According to DFT (r2SCAN), a Zn atom (bonded to 5 O; to 4 O without the defect; 2.75 Å from the defect) at interstitial H (charge +1; as a hydroxyl; nearest metals Zn at 2.4 Å, Zn at 2.5 Å, Ga at 2.6 Å, Zn at 2.7 Å and Ga at 3.4 Å) in amorphous Ga-Zn mixed oxide with a molar Ga-to-Zn ratio of 1:2 (remark: such values missed their lab check; a learned potential made the glass; includes a lasting rearrangement of the glass) has a ⁶⁷Zn quadrupolar coupling constant C_Q of -6.9 MHz and a quadrupolar asymmetry parameter ηQ of 0.34.

At the DFT (r2SCAN) level, a Zn atom (bonded to 5 O; to 4 O without the defect; 3.86 Å from the defect) at an O vacancy holding two H (charge 0; as two H on metals; the missing O was bonded to 2 In and 1 Zn; nearest metals Zn at 1.8 Å, In at 1.9 Å, In at 2.4 Å, In at 3.1 Å and Zn at 3.6 Å) in amorphous In-Zn mixed oxide with a molar In-to-Zn ratio of 1:2 (remark: such values missed their lab check; a learned potential made the glass) shows a ⁶⁷Zn quadrupolar coupling constant C_Q of -19.9 MHz and a quadrupolar asymmetry parameter ηQ of 0.29.

According to r2SCAN with semicore states, a Zn atom (bonded to 4 O at 1.96 to 2.03 Å) in amorphous In-Zn oxide (In:Zn = 1:5) (defect-free, quenched sample 4) (remark: such values missed their lab check; a learned potential made the glass) has a ⁶⁷Zn quadrupolar coupling constant C_Q of -20.8 MHz.

At the HSE06 on r2SCAN geometries level, a Zn atom (bonded to 4 O; 2.54 Å from the defect) at interstitial H (charge -1; as a hydroxyl; nearest metals Zn at 2.5 Å, Ga at 2.5 Å, Zn at 2.5 Å, Ga at 2.6 Å and Ga at 3.0 Å) in amorphous Ga-Zn oxide (Ga:Zn = 1:1) (remark: such values missed their lab check; a learned potential made the glass; metals trap two of the electrons; includes a lasting rearrangement of the glass) shows a ⁶⁷Zn quadrupolar coupling constant C_Q of -24.5 MHz.

According to HSE06 on r2SCAN geometries, a Zn atom (bonded to 4 O; 2.92 Å from the defect) at an O vacancy (charge 0; the missing O was bonded to 4 Zn; nearest metals Zn at 1.3 Å, Zn at 1.7 Å, Zn at 1.8 Å, Zn at 2.9 Å and Zn at 3.5 Å) in amorphous Ga-Zn oxide (Ga:Zn = 1:5) (remark: such values missed their lab check; a learned potential made the glass) has a ⁶⁷Zn quadrupolar coupling constant C_Q of 23.9 MHz.